Computed values

crystal  symmetry  case  expt.  functional  remark  result
corundum-type In2O3  R-3c  (0001) surface, 9.7 Å film  In2O3 (Ia-3): electron affinity 4.5 eV  PBEsol  -  electron affinity 5.14 eV
Bi3SbSe6  -  neutral Se vacancy (site 1 of 6) in a sheet, 20-atom cell, from the pure elements  -  PBE+D3(BJ)  doubtful: it includes the strain energy of another functional's geometry  ΔE_f 1.63 eV